Simulation summary

K2Sn2S5 (C2/c, monoclinic), using the r2SCAN-rVV10 relaxed structure
functional: r2SCANh
computed band gap: 2.45 eV
experiment: band gap 2.36 eV (monoclinic)

MgCr2O4 (Cmcm)
functional: revPBE
remark: in its own antiferromagnetic order
magnetic moment: 0.00 μB/atom